{"formula": "Pt2CoSi", "sg": "Fmmm", "xc": "v2-sregTM", "net magnetization [μ_B/atom]": 0.36}
{"formula": "Sc2AgCu2", "sg": "I4/mmm", "xc": "HISS", "electronic density of states near the Fermi level (within about 0.2 eV) [states/eV per atom]": 0.324}
{"formula": "KTaN2", "sg": "Fd-3m", "xc": "mBEEF", "average volume per atom [Å³/atom]": 21.3}
{"formula": "Pd3Te2", "sg": "Cmcm", "xc": "PET-OMat-S (machine-learned potential)", "average volume per atom [Å³/atom]": 20.2}